monoclinic Ge₂Sb₂Se₅ (#8); r²SCAN; shortest distance from Sb to its first shell of neighbours: 2.617 Å; longest distance from Sb to its first shell of neighbours: 3.219 Å
monoclinic AuSbSe (#12); r²SCAN; shortest distance from Sb to its first shell of neighbours: 2.654 Å; longest distance from Sb to its first shell of neighbours: 2.923 Å
monoclinic Ga₄Al₂AsSb₅ (#5); HSE; shortest distance from Sb to its first shell of neighbours: 2.631 Å; longest distance from Sb to its first shell of neighbours: 2.672 Å
monoclinic CuAgSbO₃ (#7); HSE; shortest distance from Sb to its first shell of neighbours: 1.915 Å; longest distance from Sb to its first shell of neighbours: 2.100 Å
monoclinic In₅P₂Bi₂Sb (#5); r²SCAN; shortest distance from Sb to its first shell of neighbours: 2.828 Å; longest distance from Sb to its first shell of neighbours: 2.853 Å
monoclinic ordered LaP₀.₈Sb₀.₂ (#12); GGA-PBEsol; shortest distance from Sb to its first shell of neighbours: 3.138 Å; longest distance from Sb to its first shell of neighbours: 3.162 Å